Compound; System; Functional; Remark; Result
amorphous Al2O3 with 7.2 OH per nm², carrying the product of Mo(cht)(CO)3 → Mo(cht)(CO)2* + CO; H2 adsorbed, A = 1.11 nm², P = 10 Pa; transition-state theory on r2SCAN+rVV10; "not checked against measurements; one patch of a glass that a learned potential made; the slab has a lower form"; log10 of the equilibrium fractional coverage by the intact molecule, ignoring reactions (250 °C) -7.7
clean W(110) surface; "MoCl5 adsorbed on a full inhibitor layer of 3-hexyne (bound by hexyne → C6H9* + ½ H2; 3.4 per nm²), less one molecule per cell,, A = 1.48 nm², P = 10 Pa"; transition-state theory on optB88-vdW//r2SCAN+rVV10; "not checked against measurements; with estimated vibrations"; log10 of the equilibrium fractional coverage by the intact molecule, ignoring reactions (400 °C) 0.0
a-SiO2 in the dried state (surface concentration of free OH: 1.4/nm²) with Si sites that are strained and exposed; PCl3 adsorbed, A = 1.45 nm², P = 10 Pa; transition-state theory on optB88-vdW//r2SCAN+rVV10; "not checked against measurements; one patch of a glass that a learned potential made; the slab has a lower form"; log10 of the equilibrium fractional coverage by the intact molecule, ignoring reactions (250 °C) -5.5
clean Cu(111) surface; "MoCl5 adsorbed on a full inhibitor layer of ethanol (bound by EtOH → C2H5O* + ½ H2; 4.7 per nm²), A = 1.48 nm², P = 10 Pa"; transition-state theory on rev-vdW-DF2//r2SCAN+rVV10; "not checked against measurements; the inhibitors move aside, over an unknown barrier; with estimated vibrations"; log10 of the equilibrium fractional coverage by the intact molecule, ignoring reactions (400 °C) 0.0
a-Si3N4 with 4.3 NH2/nm² and 4.3 NH/nm²; acetylacetone (enol) adsorbed, A = 1.16 nm², P = 10 Pa; transition-state theory on rev-vdW-DF2//r2SCAN+rVV10; "not checked against measurements; one patch of a glass that a learned potential made; the slab has a lower form"; log10 of the equilibrium fractional coverage by the intact molecule, ignoring reactions (250 °C) -7.7
clean Ru(0001) surface; "RuO4 adsorbed on a full inhibitor layer of bis(dimethylamino)dimethylsilane (bound by SiMe2(NMe2)2 → SiC6H17N2* + ½ H2; 1.9 per nm²), A = 1.57 nm², P = 10 Pa"; transition-state theory on optB88-vdW//r2SCAN+rVV10; "not checked against measurements; the adsorbed precursor is ionized, so this holds only at about one per cell; with estimated vibrations"; log10 of the equilibrium fractional coverage by the intact molecule, ignoring reactions (250 °C) 0.0
clean (100) surface of TiN; "MoO2Cl2 adsorbed on a full inhibitor layer of 1-hexyne (bound by BuCCH → C6H9* + ½ H2; 5.6 per nm²), less one molecule per cell,, A = 1.78 nm², P = 10 Pa"; transition-state theory on optB88-vdW//r2SCAN+rVV10; "not checked against measurements; it binds more strongly between the inhibitors; with estimated vibrations"; log10 of the equilibrium fractional coverage by the intact molecule, ignoring reactions (400 °C) -7.5
clean Mo(110) surface; "bis(cyclopentadienyl)dihydridomolybdenum adsorbed on a full inhibitor layer of acetylacetone (enol) (bound by Hacac → C5H7O2* + ½ H2; 3.3 per nm²), less one molecule per cell,, A = 1.54 nm², P = 10 Pa"; transition-state theory on rev-vdW-DF2//r2SCAN+rVV10; "not checked against measurements; with estimated vibrations"; log10 of the equilibrium fractional coverage by the intact molecule, ignoring reactions (250 °C) -7.3
amorphous Ta2O5 surface with an OH density of 4.7 nm⁻²; "tricarbonyl(trimethylenemethane)ruthenium adsorbed on a full inhibitor layer of aniline (bound by aniline + OH* → C6H6N* + H2O; 3.9 per nm²), less one molecule per cell,, A = 1.27 nm², P = 10 Pa"; transition-state theory on HSE06-D3(BJ)//r2SCAN+rVV10; "not checked against measurements; one patch of a glass that a learned potential made; the slab has a lower form; with estimated vibrations"; log10 of the equilibrium fractional coverage by the intact molecule, ignoring reactions (250 °C) -8.2
amorphous WO3 with 4.1 OH/nm² (model of the native oxide on W); "H2O adsorbed on a full inhibitor layer of butanethiol (bound by BuSH + OH* → C4H9S* + H2O; 4.1 per nm²), A = 1.46 nm², P = 10 Pa"; transition-state theory on optB88-vdW//r2SCAN+rVV10; "r2SCAN+rVV10 missed its lab check on layers' densities and losses; one patch of a glass that a learned potential made"; log10 of the equilibrium fractional coverage by the intact molecule, ignoring reactions (250 °C) -5.8
amorphous TiO2 with 4.1 OH per nm²; "HfCl4 adsorbed on a full inhibitor layer of ethanol (bound by EtOH + OH* → C2H5O* + H2O; 4.1 per nm²), less one molecule per cell,, 1.46 nm² cell, gas at 10 Pa"; transition-state theory on r2SCAN+rVV10; "not checked against measurements; one patch of a glass that a learned potential made; with estimated vibrations"; log10 of the equilibrium fractional coverage by the intact molecule, ignoring reactions (250 °C) 0.0